Q: What does r2SCAN give for Na$_4$CrO$_5$ (sodium chromium oxide) (#79)?
A: The mean atomic volume is 11.9 A^3/atom.